Calculated properties

1. α-CaF2, hydrogen interstitial (H_i), charge +1, atom: Ca with 8 F at 2.21 to 2.54 Å and 1 H at 2.26 Å, 2.3 Å from the defect: PBEsol ΔSCF on r2SCAN geometries (remark: such values missed their lab check, which had only other elements) Ca 2p core-level shift relative to the perfect crystal 0.64 eV